At the r²SCAN with HSE06 band edges level, a platinum antisite on the lanthanum site (Pt_La) in double perovskite La2ZnPtO6 (remark: further charges may be stable) shows a zero phonon line (electron capture at charge +1) of 1.89 eV, a relaxation energy (electron capture at charge +1) of 1.20 eV, a mean phonon energy (electron capture at charge +1) of 32 meV, a lower bound on the Huang Rhys factor (electron capture at charge +1) of 37.4, a classical barrier to nonradiative capture (electron capture at charge +1) of 0.10 eV and an emission peak if radiative (electron capture at charge +1) of 0.68 eV.